We ran PBEsol on r2SCAN geometries on vacancy-mediated migration of Be in Mo₃Si (trimolybdenum silicide) (Pm3̄n, cubic) (substitutional on the Mo site, paired with V_Mo) (remark: not checked against measurements; an upper bound; activation energies built on it missed their lab check) and found that its migration barrier in all three dimensions is 1.48 eV and its peak energy of the highest impurity–vacancy exchange step, measured from the most strongly bound impurity–vacancy pair is 0.46 eV.

When diffusion of the interstitial O along the coincidence interface of RhAl(110) with O-terminated α-quartz SiO2(0001) (10:6 coincidence cell, rotation angle 0°, SiO₂ strained by 0.9% and -1.1%) is calculated with RPBE (remark: the same calculation in r2SCAN missed its lab check; an idealized interface; metastable, as the host can rebuild around the defect; some host atoms leave their sites in the lowest form), the barrier height for diffusive migration along [001] is 1.31 eV, the barrier height for diffusive migration along [11̄0] is 1.18 eV, the excess migration barrier over bulk for the easiest direction is 0.80 eV and the migration barrier in the easiest direction minus the bulk's, plus the segregation energy is -1.52 eV.

We ran RPBE on r2SCAN geometries on Ti migration by the vacancy mechanism in Ru2Al3 (I4/mmm) (on Ru's site, paired with a vacancy of Ru) (remark: not checked against measurements; a structure wasn't relaxed in its final electronic state; an upper bound; activation energies built on it missed their lab check) and found that its migration barrier within the (001) plane is 2.86 eV, its E_m (3D), upper bound is 7.55 eV and its peak energy of the highest impurity–vacancy exchange step, measured from the most strongly bound impurity–vacancy pair is 1.69 eV.

We ran PBEsol on r2SCAN geometries on vacancy-mediated migration of Os in ZrB₂ (zirconium diboride) (P6/mmm, hexagonal) (substitutional on the Zr site, paired with V_Zr) (remark: not checked against measurements; activation energies built on it missed their lab check) and found that its migration barrier within the (001) plane is 5.45 eV, its E_m (3D), upper bound is 8.00 eV and its peak energy of the highest impurity–vacancy exchange step, measured from the most strongly bound impurity–vacancy pair is 4.84 eV.